Computed values

## V6MnGa [Amm2]
r2SCAN results
number of electrons in occupied 3d states per V atom: 4.0
occupied V 3d band center relative to the Fermi level: -1.42 eV
number of electrons in occupied 3d states per Mn atom: 5.8
occupied Mn 3d band center relative to the Fermi level: -1.99 eV
number of electrons in occupied 4s states per Ga atom: 1.2
occupied Ga 4s band center relative to the Fermi level: -7.33 eV

## La2AuAl6Ge4 [R-3m]
r2SCAN results
number of electrons in occupied 3p states per Al atom: 2.0
occupied Al 3p band center relative to the Fermi level: -4.54 eV
number of electrons in occupied 4s states per Ge atom: 1.3
occupied Ge 4s band center relative to the Fermi level: -9.22 eV
number of electrons in occupied 4p states per Ge atom: 3.1
occupied Ge 4p band center relative to the Fermi level: -3.28 eV

## FrKSnS3 [C2/m]
r2SCAN+rVV10 results
number of electrons in occupied 3p states per K atom: 6.0
occupied K 3p band centre relative to the VBM: -12.70 eV
number of electrons in occupied 5s states per Sn atom: 1.2
occupied Sn 5s band centre relative to the VBM: -7.79 eV
number of electrons in occupied 5p states per Sn atom: 2.0
number of electrons in occupied 3p states per S atom: 4.9

## Y4AgZnAl2 [R-3m]
r2SCAN results
number of electrons in occupied 3p states per Al atom: 2.6
occupied Al 3p band center relative to the Fermi level: -1.76 eV

## ScZrFeRu [F-43m]
r2SCAN results
number of electrons in occupied 3d states per Sc atom: 1.9
occupied Sc 3d band center relative to the Fermi level: -1.72 eV
number of electrons in occupied 4d states per Zr atom: 3.1
occupied Zr 4d band center relative to the Fermi level: -2.05 eV
number of electrons in occupied 3d states per Fe atom: 7.0
occupied Fe 3d band center relative to the Fermi level: -0.92 eV

## Cu2MnSnSe3S [Cm]
r2SCAN results
number of electrons in occupied 5p states per Sn atom: 2.0
number of electrons in occupied 4p states per Se atom: 4.8
occupied Se 4p band centre relative to the VBM: -3.62 eV
number of electrons in occupied 3p states per S atom: 4.8
occupied S 3p band centre relative to the VBM: -4.21 eV

## GdI3 [C2/m]
r2SCAN+rVV10 results
number of electrons in occupied 5d states per Gd atom: 1.8
number of electrons in occupied 4f states per Gd atom: 7.1
occupied Gd 4f band centre relative to the VBM: -4.53 eV
number of electrons in occupied 5p states per I atom: 5.3
occupied I 5p band centre relative to the VBM: -1.33 eV

## Ba2MgSnTe5 [Cmc2_1]
r2SCAN+rVV10 results
number of electrons in occupied 5p states per Ba atom: 6.0
occupied Ba 5p band centre relative to the VBM: -12.90 eV
number of electrons in occupied 5s states per Sn atom: 1.4
occupied Sn 5s band centre relative to the VBM: -8.00 eV
number of electrons in occupied 5p states per Sn atom: 2.3
number of electrons in occupied 5s states per Te atom: 1.8

## SrBiSbO6 [P-31c]
r2SCAN results
number of electrons in occupied 6s states per Bi atom: 1.0
occupied Bi 6s band centre relative to the VBM: -8.44 eV
number of electrons in occupied 6p states per Bi atom: 1.1
occupied Bi 6p band centre relative to the VBM: -3.50 eV
number of electrons in occupied 5s states per Sb atom: 0.7
occupied Sb 5s band centre relative to the VBM: -7.08 eV

## Hf4CoCuP2 [Pm]
r2SCAN results
number of electrons in occupied 3p states per P atom: 3.8
occupied P 3p band center relative to the Fermi level: -4.61 eV

## Cs2PaNpSe4 [P2/m]
r2SCAN+rVV10 results
number of electrons in occupied 5f states per Np atom: 4.2
occupied Np 5f band center relative to the Fermi level: -1.36 eV
number of electrons in occupied 4p states per Se atom: 4.7
occupied Se 4p band center relative to the Fermi level: -3.71 eV

## SrGaSiH [P3m1]
r2SCAN results
number of electrons in occupied 1s states per H atom: 1.3
occupied H 1s band centre relative to the VBM: -4.65 eV

## C9H6BrNO [P2_1/c]
r2SCAN+rVV10 results
number of electrons in occupied 2p states per C atom: 2.8
occupied C 2p band centre relative to the VBM: -4.85 eV
number of electrons in occupied 1s states per H atom: 0.7
occupied H 1s band centre relative to the VBM: -6.12 eV
number of electrons in occupied 2p states per O atom: 4.1
occupied O 2p band centre relative to the VBM: -5.40 eV

## Ag4Au2In3 [P-1]
r2SCAN results
number of electrons in occupied 4d states per Ag atom: 9.8
occupied Ag 4d band center relative to the Fermi level: -5.14 eV
number of electrons in occupied 5d states per Au atom: 9.7
occupied Au 5d band center relative to the Fermi level: -4.79 eV
number of electrons in occupied 5s states per In atom: 1.3
occupied In 5s band center relative to the Fermi level: -5.90 eV

## La6PtAg5 [Cmmm]
r2SCAN results
number of electrons in occupied 5d states per La atom: 2.2
occupied La 5d band center relative to the Fermi level: -1.89 eV
number of electrons in occupied 4f states per La atom: 0.2
occupied La 4f band center relative to the Fermi level: -1.72 eV
number of electrons in occupied 5d states per Pt atom: 8.9
occupied Pt 5d band center relative to the Fermi level: -3.43 eV

## Y4AuO7 [C2/m]
r2SCAN results
number of electrons in occupied 4d states per Y atom: 1.2
occupied Y 4d band center relative to the Fermi level: -5.07 eV
number of electrons in occupied 5d states per Au atom: 9.1
occupied Au 5d band center relative to the Fermi level: -5.65 eV
number of electrons in occupied 2p states per O atom: 4.9
occupied O 2p band center relative to the Fermi level: -4.58 eV